DFT results

With PBEsol, we obtain for Cd2Zn2S3Se [P3m1] a mean electron mass of 0.12 m_e.